DFT results

[DFT-HSE06] w-aluminum nitride, complex formed by a Be-for-Al substitution and a vacancy on the N sublattice (BeAl–VN), charge +1, spin 1/2, about Cs symmetry, nucleus: Al with 3 N at 1.84 to 1.85 Å, with the most spin, mean of 2 alike: ²⁷Al C_Q = 21.5 MHz, EFG asymmetry (V_xx − V_yy)/V_zz = 0.12, integrated spin magnetization in the atom's Voronoi volume = 0.245 electrons, s-orbital spin population in the atom's PAW sphere = 0.011 electrons, atomic p spin population ρ_p (PAW sphere) = 0.036 electrons, d-orbital spin population in the atom's PAW sphere = 0.008 electrons